First-principles data

BaPbZrNbO6 [No. 25] was studied in PBE, where its electronic DOS in a window of about ±0.2 eV centered on the Fermi energy equals 0.310 states/eV per atom.
Within PBE+D3(BJ), AuTe2Cl [No. 63] (remark: doubtful) is found to have an electronic DOS in a window of about ±0.2 eV centered on the Fermi energy of 0.120 states/eV per atom.
Within PBEsol, Sc6HgAlC2 [No. 123] (biaxially strained by -2.25% in the (001) plane, cell otherwise fixed) is found to have an electronic DOS in a window of about ±0.2 eV centered on the Fermi energy of 0.660 states/eV per atom, an E_strained − E_unstrained of 17.02 meV per atom and a direction-averaged in-plane stress σ_ip (positive for tension) of -6.959 GPa.
Within RPBE, Cd2Co3Ni3C2 [No. 115] is found to have an electronic DOS in a window of about ±0.2 eV centered on the Fermi energy of 0.801 states/eV per atom.
ZrCrN2 [No. 123] (+0.75% biaxial strain parallel to (001)) was studied in r²SCAN, where its electronic DOS in a window of about ±0.2 eV centered on the Fermi energy equals 0.347 states/eV per atom, its average Fermi velocity equals 5.600 10⁵ m/s, its spin polarization near E_F equals 45.85 %, its maximum spin magnetic moment on a single atom equals 3.161 μB, its E_strained − E_unstrained equals 1.755 meV per atom and its direction-averaged in-plane stress σ_ip (positive for tension) equals 3.544 GPa.
ordered PtGe0.5Si0.5 [No. 26] (+1% biaxial strain parallel to (001)) was studied in revTPSS, where its electronic DOS in a window of about ±0.2 eV centered on the Fermi energy equals 0.237 states/eV per atom.
InAuO [No. 67] (pressure: 12 GPa) was studied in PBE+D3, where its electronic DOS in a window of about ±0.2 eV centered on the Fermi energy equals 0.125 states/eV per atom.
Within PBEsol, Ti2MoN3 [No. 139] is found to have an electronic DOS in a window of about ±0.2 eV centered on the Fermi energy of 0.527 states/eV per atom.